Computed values

compound; space group; case; theory; result; lab value
2H-WS2; -; +1.5% biaxial strain in the (0001) plane, other dimensions held; r²SCAN+D3(BJ); calculated band gap 0.97 eV; unstrained WS2 (2H, P63/mmc): band gap 1.35 eV (bulk)
SrZn2; P4/nmm; on the lattice of SrAl2; r²SCAN+D3(BJ); density of states N(E) averaged over approximately E_F ± 0.2 eV 0.643 states/eV per atom; -